{"formula": "Fe4Mn3(100) surface", "sg": "#12", "case": "t_film = 8.0 Å", "xc": "TM", "calculated energy gap [eV]": 0.00}
{"formula": "SnHf2GeO8", "sg": "#6", "case": "N at the O position (site 5 of 8), substituted fraction x = 1/16", "xc": "DSH", "calculated max. energy gap near E_F [eV]": 3.718, "calculated electronic gap between occupied and empty levels [eV]": 3.718, "net spin magnetic moment per cell [μ_B]": 1, "maximum spin magnetic moment on a single atom [μ_B]": 0.737}
{"formula": "Mo6VNb", "sg": "#123", "case": "Re at the Mo position (site 2 of 3), substituted fraction x = 1/24", "xc": "DFT-r2SCAN", "DOS near E_F (about ±0.4 eV) [states/eV per atom]": 0.498}
{"formula": "BaBi4O6Cl2", "sg": "I4/mmm", "case": "I substituting for Cl, 1 in 4", "xc": "r²SCAN+D3(BJ)", "lattice parameter along the a axis [Å]": 3.951, "lattice constant c [Å]": 32.63, "average bond length at the dopant site (21 nearest neighbors) [Å]": 3.814, "volume change per atom [%]": 4.551}
{"formula": "Ga2Zn3Ag2(100) surface", "sg": "#12", "case": "t_film = 8.6 Å", "xc": "DFT-HSE06", "remark": "doubtful: it includes the strain energy of another functional's geometry", "surface energy γ [J m⁻²]": 0.85}
{"formula": "Al5InAs5Sb", "sg": "#8", "case": "neutral As vacancy (site 2 of 5), supercell of 36 atoms", "xc": "DFT (LDA)", "remark": "doubtful", "net spin magnetic moment per cell [μ_B]": 0.188, "maximum spin magnetic moment on a single atom [μ_B]": 0.009}
{"formula": "V7Ge(100) surface", "sg": "#139", "case": "t_film = 10.5 Å", "xc": "r²SCAN+SOC", "DOS near E_F (about ±0.2 eV) [states/eV per atom]": 1.270}
{"formula": "OsCs2O2F4(010) surface", "sg": "#12", "case": "t_film = 9.5 Å", "xc": "HSEsol+SOC", "calculated smallest valence-to-conduction band gap at the same k-point [eV]": 2.616}
{"formula": "Ni6Ir2Mn(100) surface", "sg": "#2", "case": "t_film = 8.6 Å", "xc": "DFT-HSE06", "remark": "not the ground state", "calculated energy gap [eV]": 0.00}
{"formula": "CdSrCs2Cl6", "sg": "#225", "case": "neutral Sr vacancy, supercell of 40 atoms", "xc": "BLYP", "net spin magnetic moment per cell [μ_B]": 2, "maximum spin magnetic moment on a single atom [μ_B]": 0.155}
{"formula": "gamma-pentaniobium trisilicide", "case": "Hf at the Nb position (8-fold site), x_Hf = 10%", "xc": "r²SCAN-L", "DOS near E_F (about ±0.4 eV) [states/eV per atom]": 0.745}
{"formula": "CrMnRuSb", "sg": "F-43m", "case": "neutral Mn-on-Sb antisite, 32-atom cell, from the pure elements", "xc": "DFT-PBEsol", "remark": "doubtful", "defect formation enthalpy ΔH_f [eV]": 0.16}